Calculated properties

## the reaction Co(iPr-dad)2(g) + 2 SiH2Cl2(g) → CoSi2(s) + 2 CH3CH(CH3)NCCHNC(CH3)CH3(g) + 2 H2(g) + 4 HCl(g), iPr-dad: 1,4-diisopropyl-1,4-diazabutadiene
ωB97M(2) with measured sublimation enthalpies and rev-vdW-DF2's formation energy of the solid results
remark: the same calculation in ωB97M-V missed its lab check
reaction enthalpy at 298 K: 5.22 eV

## MeC(NMe)2* + HCOOH* → MeC(NMe)(NHMe)* + HCOO* on Rh(111), HMe-amd: N,N'-dimethylacetamidine, Me-amd: N,N'-dimethylacetamidinate
RPBE//rev-vdW-DF2 results
activation barrier from the separately adsorbed reactants: 0.53 eV

## bare m-HfO2(001) surface, ordered monolayer of the phosphonic acid C12H27O3P (R-PO(OH)2 → RPO3H* + H*, R = dodecyl, H* on a surface anion), 2-molecule cell, 2.53 molecules/nm²
rev-vdW-DF2 results
remark: this kind of calculation missed its lab check; protons moved, so the layer isn't quite the equation's product; includes a rearrangement of the surface
monolayer thickness (from the uncoated surface's top atom to the molecules', not counting H): 9.0 Å

## the gas-phase dissociative electron attachment e⁻ + GeMeI → GeMe⁻ + I
B2GP-PLYP-D3(BJ)//ωB97X-D3(BJ) results
remark: not checked against measurements
thermochemical threshold energy at 0 K: 2.18 eV

## α-quartz SiO2 in P3221, P on Si's site next to a vacancy of Si, charge 0, spin 1/2, about C1 symmetry, nucleus: O with 1 O at 1.33 Å, part of the defect and with the most spin
hybrid DFT (HSE06) results
isotropic ¹⁷O hyperfine coupling a: -45.5 MHz
axial ¹⁷O hyperfine coupling b (A∥ = a + 2b): -122 MHz
quadrupole coupling eQVzz/h of ¹⁷O: 20.2 MHz
field-gradient asymmetry η: 0.52
net spin on the atom (in its Voronoi cell): 0.728 electrons
net s spin on the atom (in its PAW sphere): 0.011 electrons

## aqueous transformation of the reactants HBr and Al(OH)2(NHAl(OH)2(H2O))(H2O) into the products Al(OH)2(NH2)(H2O) and AlBr(OH)2(H2O), undissociated solutes at 1 mol L⁻¹ in pure water, no explicit solvent molecules
LC-ωPBE-D3(BJ)/SMD//B3LYP-D4 results
remark: checked against only a few measurements
Gibbs energy of reaction at 25 °C: -69.3 kJ/mol

## diamond cubic Si in Fd-3m, K on Si's site
G0W0 from r²SCAN + r²SCAN relaxation energies results
remark: not converged with the cell's size; not checked against measurements
transition level above valence band (+1/0): 0.62 eV
transition level above valence band (0/-1): 1.07 eV
observed: Si (Fd-3m): defect level below the conduction band = 0.26 eV (for K, donor)

## bare MgO(100), top Mg atom (originally bonded to 5 O) carrying 2 Cl and 1 CO (the surface has 2 H on its O atoms), 1.41 nm² cell
r²SCAN+rVV10 results
remark: a state may be metastable
Bader charge of the Mg atom: 1.73 e
total Bader charge of the ligands: -1.74 e
outward displacement of the Mg atom: 1.41 Å
length of the Mg atom's shortest bond to the surface: 2.00 Å
number of the Mg atom's remaining bonds to the surface: 2

## one added water molecule (whole or as two hydroxyls) in amorphous InGaZnO4 (cooled at 270 K/ps), Fermi level at the conduction band minimum, against water vapour
HSE06 (relaxed in HSE06) results
remark: a learned potential made the glass; not checked against measurements, and a related check on crystals missed; without dispersion
standard deviation over sites beside voids of the formation energy (charge 0, as two hydroxyls): 0.25 eV
standard deviation over sites beside voids of the formation energy (charge 0, as a whole molecule): 0.25 eV

## Ag1 La1 Mg1 in P-62m, #189, geometry optimized at the r²SCAN level
hybrid DFT (HSE06) results
mean Fermi velocity: 3.78 ×10⁵ m/s

## gas-phase dissociative ionization e⁻ + GeCl4(PMe3) → GeCl3(PMe3) + Cl⁺ + 2 e⁻
B2GP-PLYP-D3(BJ)//ωB97X-D3(BJ) results
remark: not checked against measurements
thermochemical threshold energy at 0 K: 16.10 eV

## excess chlorine atom in a-Ti42Si8N50, in one cell, at the highest saddle of the easiest endless path, with nearby atoms Si 2.16, Ti 2.23, Si 2.37, Ti 2.43, Ti 2.54 Å away
DFT (r2SCAN) results
remark: a learned potential made the glass
Bader charge of Cl: -1.04 e
rough partial volume of Cl: 22.0 Å³
largest displacement of a host atom (one of Si): 1.15 Å

## Al at the fcc Cu Σ9 (221)[1-10] symmetric tilt GB, one solute per 0.77 nm² of boundary area
DFT (r2SCAN) results
remark: only its sign was checked against measurements
Rice-Wang change in the work of separation per solute atom (negative if embrittling) (solute at its most stable site on either fracture surface): -0.13 eV
change in the work of separation per area (solute at its most stable site on either fracture surface): -0.03 J/m²

## two-atom system of uncharged Re and Bi in free space, lowest-energy state found, with respect to the isolated atoms
scalar-relativistic CCSD(T) results
remark: not checked against measurements; lacks spin-orbit coupling, which matters here
interaction energy (2 Å apart): 3.379 eV
interaction energy (2.2 Å apart): -0.002 eV
interaction energy (2.4 Å apart): -1.046 eV

## a-InGaZnO (In:Ga:Zn = 1:2:1), In atom (neighbours O at 2.07, 2.10, 2.19, 2.20 and 2.28 Å; nearest metal Ga at 2.96 Å; 4.21 Å from the defect) at an O vacancy (charge +1; the missing O was bonded to 2 Ga and 1 Zn; nearest metals Ga at 1.9 Å, Zn at 1.9 Å, Ga at 1.9 Å, Ga at 3.1 Å and Ga at 3.3 Å)
LAK on r²SCAN geometries results
remark: not checked against measurements; a learned potential made the glass; the structure isn't a minimum in HSE06; the isotropic part lacks core polarization; this form is never the stable one in HSE06
isotropic ¹¹⁵In hyperfine coupling: 15.6 MHz
principal ¹¹⁵In hyperfine value (smallest in size): 15.2 MHz
principal ¹¹⁵In hyperfine value (middle in size): 15.5 MHz
principal ¹¹⁵In hyperfine value (largest in size): 16.2 MHz

## cation–anion co-doped tetragonal HfO2 (P42/nmc) with Y on 12.5% of cation sites and F on 6.25% of anion sites, σ = 0, single SQS configuration, Hf28Y4O60F4
hybrid DFT (HSE06) results
remark: not checked against measurements; the tetragonal cell is distorted, and is tetragonal only on average
computed band gap (counting any defect levels): 6.02 eV